First-principles data

| crystal | space group | functional | result |
|---|---|---|---|
| TaV4Mn | F-43m, #216 | DFT-r2SCAN | maximum local moment m_max 3.41 Bohr magnetons; volume magnetization μ_0M 0.10 T; Fermi-level spin polarization magnitude 70 %; FM stabilisation energy against the most favourable competing order 15 meV per magnetic atom |
| TiTa7Fe4Ir6Sn8 | Pmm2 | DFT-r2SCAN | crystal density 12.74 g/cm³; energy relative to the most stable decomposition products 43 meV atom⁻¹; crystal binding energy relative to isolated atoms 6.11 eV per atom; Fermi-level density of states 0.19 per eV per atom |